Simulation summary

formula; space group; case; method; remark; result
monoclinic HfO2; P21/c; Y on Hf's site next to interstitial H, net spin 0 μB at charge 0 and 1 μB at charge -1; r²SCAN; "one charge is never the lowest (negative U); one charge would lose its carrier to a band; from an extrapolated curve; such values missed their lab check"; "structural relaxation energy of the q = -1 state from the atomic positions of the q = 0 state 0.66 eV; S_HR in charge state -1, from the geometry of charge state 0 20"
3C-silicon carbide; F4̄3m; magnesium substitutional on silicon (Mg_Si), net spin 3 μB at charge +1 and 2 μB at charge 0; DD-r2SCAN; such values missed their lab check; "structural relaxation energy of the q = +1 state from the atomic positions of the q = 0 state 0.33 eV; S_HR in charge state +1, from the geometry of charge state 0 5.0; effective mode energy in charge state +1, one-dimensional +1/0 configuration coordinate 57 meV; structural relaxation energy of the q = 0 state from the atomic positions of the q = +1 state 0.37 eV; S_HR in charge state 0, from the geometry of charge state +1 5.3; effective mode energy in charge state 0, one-dimensional +1/0 configuration coordinate 63 meV"
HfSiO4; I41/amd; Mn on Hf's site, net spin 5 μB at charge +2 and 4 μB at charge +1; DD-r2SCAN; "the spin is unsure; such values missed their lab check"; structural relaxation energy of the q = +1 state from the atomic positions of the q = +2 state 1.88 eV
monoclinic gallium(III) oxide; -; sulfur–hydrogen complex (S_O–Hᵢ), on the O site with 3 Ga neighbours at a mean 1.91 Å, net spin 1 μB at charge +2 and 0 μB at charge +1; DD-r2SCAN; "one charge is never the lowest (negative U); the pair isn't bound at some charges; such values missed their lab check"; "structural relaxation energy of the q = +2 state from the atomic positions of the q = +1 state 1.02 eV; S_HR in charge state +2, from the geometry of charge state +1 31; effective mode energy in charge state +2, one-dimensional +2/+1 configuration coordinate 27 meV; structural relaxation energy of the q = +1 state from the atomic positions of the q = +2 state 1.13 eV; S_HR in charge state +1, from the geometry of charge state +2 32; effective mode energy in charge state +1, one-dimensional +2/+1 configuration coordinate 29 meV"
theta-aluminum oxide; -; vacancy on the aluminum sublattice (V_Al), on the Al site with 4 O neighbours at a mean 1.77 Å, net spin 2 μB at charge +1 and 3 μB at charge 0; HISS; "the spin is unsure; from an extrapolated curve; such values missed their lab check"; structural relaxation energy of the q = 0 state from the atomic positions of the q = +1 state 7.13 eV
monoclinic zirconium dioxide; P2₁/c; technetium substitutional on zirconium (Tc_Zr), net spin 2 μB at charge -1 and 1 μB at charge -2; DD-r2SCAN; "the spin is unsure; such values missed their lab check"; "structural relaxation energy of the q = -1 state from the atomic positions of the q = -2 state 0.87 eV; S_HR in charge state -1, from the geometry of charge state -2 16; effective mode energy in charge state -1, one-dimensional -1/-2 configuration coordinate 48 meV; structural relaxation energy of the q = -2 state from the atomic positions of the q = -1 state 0.78 eV; S_HR in charge state -2, from the geometry of charge state -1 15; effective mode energy in charge state -2, one-dimensional -1/-2 configuration coordinate 45 meV"
germanium; -; carbon–phosphorus complex (C_Ge–P_Ge), net spin 1 μB at charge 0 and 0 μB at charge -1; HSE; "the pair isn't bound at some charges; such values missed their lab check"; "structural relaxation energy of the q = 0 state from the atomic positions of the q = -1 state 0.13 eV; S_HR in charge state 0, from the geometry of charge state -1 6.1; effective mode energy in charge state 0, one-dimensional 0/-1 configuration coordinate 22 meV; structural relaxation energy of the q = -1 state from the atomic positions of the q = 0 state 0.13 eV; S_HR in charge state -1, from the geometry of charge state 0 5.8; effective mode energy in charge state -1, one-dimensional 0/-1 configuration coordinate 23 meV"
gallium(III) phosphide; -; chlorine substitutional on phosphorus (Cl_P), net spin 1 μB at charge +1 and 0 μB at charge 0; r²SCAN; "one charge is never the lowest (negative U); such values missed their lab check"; structural relaxation energy of the q = 0 state from the atomic positions of the q = +1 state 0.41 eV